Compound; Symmetry; Case; Method; Remark; Result
vanadium monoxide; #59; temperature: 300; Boltzmann equation in r2SCAN+U; without scattering by spins; "r2SCAN+U direction-averaged lattice thermal conductivity κL at room temperature 59.8 W m-1 K-1; minimum over directions of the lattice thermal conductivity κl at room temperature from Boltzmann transport using r2SCAN with a Hubbard U correction 51.84 W m-1 K-1; ratio of maximum to minimum directional lattice thermal conductivity at room temperature from the Boltzmann transport equation with r2SCAN+U 1.35"
Ni₄Na₃K₃O₈; #1; temperature: 300; Boltzmann equation in r2SCAN+U; without scattering by spins; "r2SCAN+U direction-averaged lattice thermal conductivity κL at room temperature 1.45 W m-1 K-1; minimum over directions of the lattice thermal conductivity κl at room temperature from Boltzmann transport using r2SCAN with a Hubbard U correction 0.67 W m-1 K-1; ratio of maximum to minimum directional lattice thermal conductivity at room temperature from the Boltzmann transport equation with r2SCAN+U 3.51"
MoInO₃; #161; temperature: 300; Boltzmann equation in r2SCAN+U; without scattering by spins; "r2SCAN+U direction-averaged lattice thermal conductivity κL at room temperature 19.0 W m-1 K-1; minimum over directions of the lattice thermal conductivity κl at room temperature from Boltzmann transport using r2SCAN with a Hubbard U correction 18.95 W m-1 K-1; ratio of maximum to minimum directional lattice thermal conductivity at room temperature from the Boltzmann transport equation with r2SCAN+U 1.00"
Nb₂Ta₂Cu₂O₁₁; #15; temperature: 300; Boltzmann equation in r2SCAN+U; -; "r2SCAN+U direction-averaged lattice thermal conductivity κL at room temperature 2.55 W m-1 K-1; mean fractional phonon linewidth ⟨Γ/ω⟩ at room temperature from r²SCAN+U 2.8 %; off-diagonal share of the phonon thermal conductivity at room temperature in an r2SCAN+U BTE calculation 26.87 %"